Simulation summary

Compound  Space group  Theory  Atomic volume [Å^3/atom]
tetragonal Sr2BaBN3  P4/mmm  r²SCAN  19
Hf4Zr3Ti3Cu2  R-3m  SOGGA  19
monoclinic MgZnSSe  Pm  PBEsol  22
monoclinic Rb3NbSeSTe2  Cm  optB88-vdW  39
ZrS2  Fd-3m  GFN1-xTB (tight binding)  25
tetragonal Zr5Ru  P4/mmm  PBEsol  20
SnGeSi5C  I-4  PBE0  18
Ba2LiAg3InGe3  P-4m2  r²SCAN  24